First-principles data

amorphous SiO2 with 4.1 OH per nm², band of the antisymmetric C-H stretch of CH3 bonded to C (2 modes per cell) at the reacting site after the step O-H* + SiMe3(OEt) → O-SiMe2(OEt)* + CH4, 1.5 nm² cell / DFT (PBEsol) (remark: one small patch, and a learned potential made the glass; the product may have lower forms) / average length of the stretching bonds: 1.103 Å